Calculated properties

According to r2SCAN+U, Y₇Cu₁₆NiO₃₂ (P1) has a bulk modulus B_0 of 164 GPa.